First-principles data

We ran DFT-PBEsol on V₄Fe₅Ge (space group P4/mmm, No. 123) and found that its volume is 11.4 Å3/atom. We ran DFT-PBEsol on Fe5Pt4Ni (space group Pmmm) and found that its theoretical energy gap is 0.00 eV. We ran r2SCAN+D3(BJ) on C₃H₅N₉ (space group P1̄, No. 2) and found that its average electron effective mass is 2.33 mₑ. We ran DFT-PBEsol on Fe₃Ir₁₃ (space group Amm2, No. 38) and found that its lowest ω_opt(Γ) (< 0 if imaginary) is 95.48 cm⁻¹. We ran DFT-PBEsol on CuMnS₂ (space group P6₃/mmc, No. 194) and found that its ρ is 4.832 g cm⁻³, its average nearest-neighbor distance is 2.174 Å, its lattice parameter a is 3.247 Å, its unit cell dimension c is 13.74 Å and its average distance from the Mn site to its 6 nearest neighbors is 2.279 Å. We ran DFT-PBEsol on LiZrIrSi (space group F4̄3m, No. 216) and found that its bulk elastic modulus is 171 GPa. We ran DFT-PBEsol on NaCu₂LaSb₂ (space group P3̄m1, No. 164) and found that its density of electronic states g(E) within roughly 0.2 eV on either side of the Fermi level is 0.130 states/eV per atom. When SmCuO₃ (space group Pm3̄m, No. 221) is calculated with PBEsol+SOC, the density of electronic states g(E) within roughly 0.2 eV on either side of the Fermi level is 1.529 states/eV per atom, the largest on-site spin moment is 5.066 μ_B and the magnitude of the largest atomic orbital magnetic moment is 1.764 μ_B. When Mg₆FeCoC₈ (space group P1̄, No. 2) is calculated with BEEF-vdW (remark: doubtful: it includes the strain energy of another functional's geometry), the formation energy from the elements is 0.16 eV atom⁻¹. When Nb4P5 (space group I4/m) (-0.5% biaxial strain in the (001) plane) is calculated with DFT-PBEsol, the density of electronic states g(E) within roughly 0.2 eV on either side of the Fermi level is 0.554 states/eV per atom, the ΔE vs. the undeformed cell is 1.192 meV per atom and the mean in-plane stress (negative in compression) is -1.864 GPa. We ran PET-OMat-S (machine-learned potential) on Mn₂FePd₉ (space group P3̄m1, No. 164) and found that its arithmetic mean of the Voigt and Reuss shear moduli is 57.55 GPa, its E_VRH is 153.0 GPa, its C11 is 246.7 GPa, its C12 is 109.8 GPa, its C13 is 91.26 GPa and its C33 is 265.5 GPa. We ran PET-OMat-S (machine-learned potential) on LuNiPb (space group P6₃mc, No. 186) and found that its formation energy from the elements is -0.37 eV atom⁻¹. When Sc₅HfN₆ (space group C2/m, No. 12) is calculated with TM, the theoretical energy gap is 0.00 eV. When AgCu₄Sn (space group F4̄3m, No. 216) is calculated with SevenNet-l3i5 (machine-learned potential), the arithmetic mean of the Voigt and Reuss shear moduli is 25.11 GPa, the E_VRH is 70.22 GPa, the C11 is 137.2 GPa, the C12 is 103.8 GPa, the C44 is 33.01 GPa and the Hill-averaged Poisson ratio is 0.398. When TiPtAl₂ (space group P2₁/m, No. 11) is calculated with DFT-r2SCAN, the volume is 15.2 Å3/atom. When NbRhCo₄ (space group F4̄3m, No. 216) (parallel spin configuration) is calculated with DFT-PBEsol, the theoretical energy gap is 0.00 eV. We ran r2SCAN+D3(BJ)-ATM on TiTa2SnS8 (space group P2/m) (on the lattice of TiTa2VS8) and found that its density of electronic states g(E) within roughly 0.4 eV on either side of the Fermi level is 0.371 states/eV per atom. When Hf₃GeO₈ (space group Cmmm, No. 65) is calculated with DFT-PBEsol, the formation energy from the elements is -2.86 eV atom⁻¹. We ran MACE-MPA-0 (machine-learned potential) on AgBaOH (space group P4/nmm, No. 129) and found that its volume is 16.5 Å3/atom. We ran r2SCAN+SOC on Ta₃Ru₃AgAl (space group Pmm2, No. 25) and found that its volume is 15.7 Å3/atom. We ran EV93 on anti-ThCr2Si2-type Dy₂BiO₂ (P = 5 GPa) and found that its density of electronic states g(E) within roughly 0.2 eV on either side of the Fermi level is 1.947 states/eV per atom, its spin polarization near EF is -93.98 % and its largest on-site spin moment is 4.740 μ_B. When Hg₂Mg₃S₄Se (space group I4̄m2, No. 119) is calculated with LAK (remark: doubtful: it includes the strain energy of another functional's geometry), the formation energy from the elements is -0.98 eV atom⁻¹. We ran r2SCAN+rVV10 on SnGeSeTe (space group Pm, No. 6) and found that its shortest bond length from Ge to its first coordination sphere is 2.521 Å and its longest Ge–neighbour distance in the first coordination sphere is 2.762 Å. When C₁₄H₁₂N₂O₄ (space group P1̄, No. 2) is calculated with r2SCAN+D3(BJ) (remark: doubtful), the average electron effective mass is 3.08 mₑ.